* V_O near the a-SiO2/β-Ga2O3(-201) interface, 1.3 Å into the amorphous SiO2 from interface 2, at a site bonded to 2 Si: HISS (remark: one site in one model; shallow levels aren't counted) stable defect charge with Fermi energy at the valence band top of β-Ga2O3 2 e, stable charge with the Fermi level at the CBM of β-Ga2O3 0.00 e